compound; functional; Sc-Br bond length in the transition state (breaking bond) [Å]; transition-state imaginary-mode wavenumber with immobile slab atoms, sign dropped [cm-1]; net adsorbate charge at the transition state from Bader analysis [e]; ZPE(TS) − ZPE(reactant state) [eV]
elementary step ScBr₂* → ScBr* + Br* at the Al/Sc-terminated (111) surface of Al₃Sc; rev-vdW-DF2; 4.42; 38; -0.12; -0.01